Computed values

| crystal | space group | system | functional | remark | result |
|---|---|---|---|---|---|
| antipolar orthorhombic (Pbca) Hf0.5Zr0.5O2 with Ga on 6.25% of the cation sites and compensating vacancies on 1.56% of the O sites | - | clamped to the polar phase's (001) plane at +3% biaxial strain, in its own lowest orientation, one quasi-random Hf15Zr15Ga2O63 cell | r²SCAN+rVV10 | not checked against measurements | calculated VBM–CBM gap (counting any defect levels) 4.07 eV |
| 5-layer MoS2 with AbA BaB AcA CbC BcB stacking | - | stacking sequence read from the bottom up, capital letters denote anions | HSE06 on r²SCAN+rVV10 geometries | not checked against measurements | calculated VBM–CBM gap 1.48 eV |
| B/Y co-doped zinc-blende AlN (16.7% B and 16.7% Y, as fractions of cation sites) | - | fully relaxed Al32B8Y8N48 supercell, one special quasi-random structure | HSE06 on r²SCAN+rVV10 geometries | this method missed its lab check | calculated VBM–CBM gap (counting any defect levels) 2.94 eV |
| lead(II) zirconate (PbZrO3) | R3c, No. 161 | - | HSE06 on r²SCAN+rVV10 geometries | - | calculated VBM–CBM gap 4.09 eV |